SevenNet-0 (machine-learned potential) run on ThAg2K2S4 [C2/m], uniaxial [100] strain of +0.8% finished: min. optical phonon freq. at Γ (imag. as negative) = 49.33 cm-1
HSE06 hybrid DFT run on CoNb4 [I4/m], constrained to the Nb4Rh lattice finished: min. optical phonon freq. at Γ (imag. as negative) = 113.5 cm-1
PBEsol+D3 run on SrAsH [P21/m] finished: min. optical phonon freq. at Γ (imag. as negative) = 61.52 cm-1
vdW-DF2 run on Hf3Te2 [I4/mmm] finished: min. optical phonon freq. at Γ (imag. as negative) = 51.32 cm-1